Within DFT (r2SCAN), a Ge-on-Si substitution (Ge_Si) in AlNb4SiC2 [P-6m2] (sublattice concentration 1/4) is found to have a substitution energy E_sub of 0.13 eV. Within vdW-DF2, an In-on-Mg substitution (In_Mg) in HgMgSi2P4 [I-4] (sublattice concentration 1/8) (remark: doubtful: it includes the strain energy of another functional's geometry) is found to have a substitution energy E_sub of 2.41 eV. In substituting for Zn in CdZnSeTe [Pmn21] (1 in 8) was studied in PET-OMAD-S (machine-learned potential), where its substitution energy E_sub equals 0.51 eV. Within SOGGA, a Sn-on-As substitution (Sn_As) (next to 4 Ga) in Ga5In3As8 [Fmm2] (sublattice concentration 1/16) (remark: doubtful: it includes the strain energy of another functional's geometry) is found to have a substitution energy E_sub of 1.23 eV. An O-on-N substitution (O_N) (next to 3 Mo and 3 W) in MoW2TaN4 [P-6m2] (sublattice concentration 1/16) was studied in hybrid DFT (HSE06) (remark: doubtful: it includes the strain energy of another functional's geometry), where its substitution energy E_sub equals -0.53 eV. Br substituting for S (site 3 of 3) in La3AgSnS7 [P63] (1 in 28) was studied in r2SCAN+D3(BJ) (remark: doubtful: it includes the strain energy of another functional's geometry), where its substitution energy E_sub equals 1.11 eV. A Ti-on-Rh substitution (Ti_Rh) in Rh2CuSe4 [I41/amd] (sublattice concentration 1/8) was studied in DFT (PBEsol), where its substitution energy E_sub equals -2.41 eV. A Se-on-Te substitution (Se_Te) in 1T-HfTe2 [P-3m1] (sublattice concentration 1/18) was studied in HSE06+D3(BJ), where its substitution energy E_sub equals -0.73 eV. A Ti-on-Y substitution (Ti_Y) (9-fold site) in Y2I3 [C2/m] (sublattice concentration 1/12) was studied in vdW-DF (remark: doubtful: it includes the strain energy of another functional's geometry), where its substitution energy E_sub equals 1.54 eV. Mn substituting for Rh in RhTeBr [P3m1] (1 in 9) was studied in DFT (PBEsol) (remark: doubtful: it includes the strain energy of another functional's geometry), where its substitution energy E_sub equals 0.03 eV. Within hybrid DFT (HSE06), a Bi-on-Cu substitution (Bi_Cu) in tetragonal CuSrO2 (sublattice concentration 1/8) (remark: doubtful: it includes the strain energy of another functional's geometry) is found to have a substitution energy E_sub of 0.05 eV. A Te-on-I substitution (Te_I) (site 2 of 4) in MoI3 [Pmmn] (sublattice concentration 1/24) was studied in hybrid DFT (HSE06) (remark: doubtful: it includes the strain energy of another functional's geometry), where its substitution energy E_sub equals 1.15 eV. Within DFT (PBEsol), a Cr-on-Fe substitution (Cr_Fe) in FeScGe [P4/nmm] (sublattice concentration 1/8) is found to have a substitution energy E_sub of 0.49 eV. A Se-on-O substitution (Se_O) (next to 4 Sc) in ScO2 [C2/m] (sublattice concentration 1/16) was studied in MACE-MPA-0+D3(BJ) (machine-learned potential), where its substitution energy E_sub equals 6.09 eV. P substituting for Te (site 1 of 4) in Sn5Te7 [P-3m1] (1 in 21) was studied in hybrid DFT (HSE06) (remark: doubtful: it includes the strain energy of another functional's geometry), where its substitution energy E_sub equals 0.86 eV. Within DFT (r2SCAN), Fe substituting for Cr in CrMnPd6 [P4/mmm] (1 in 4) is found to have a substitution energy E_sub of -0.18 eV.